Crystal, System, Theory, Remark, ALD window upper limit (scan range 50–400 °C) [°C]
"thermal ALD of Ru on Ru(10-15) using (ethylbenzene)(1,3-cyclohexadiene)Ru(0) followed by H2", "doses: 10 Pa for 2 s then 100 Pa for 10 s, with 5 s purges, PhEt: ethylbenzene, chd: 1,3-cyclohexadiene", a mean-field microkinetic model on RPBE//rev-vdW-DF2 (worse than guessing on published processes), "this model missed its lab check; every site acts as a step edge in the model; the precursor already loosens a ligand as it lands; the model has no sink for the precursor's carbon, so any that stays limits growth; no sign that the precursor is stable", 200